First-principles data

NiPS3 (C2/m), +1% biaxial strain in the (001) plane by r2SCAN -> calculated minimum direct energy gap 1.656 eV [lab value: unstrained NiPS3 (monoclinic, C2/m): band gap 1.6 eV (approximate)]
LiCoOSe (R3m) by HSEsol -> calculated minimum direct energy gap 3.249 eV
GaNaTe2 (I-42d) by PBEsol -> calculated minimum direct energy gap 1.422 eV
HfS2Se6Sn3 (P3m1), biaxial ε_∥ = -0.8%, (0001) plane by HSE06@PBE -> calculated minimum direct energy gap 1.540 eV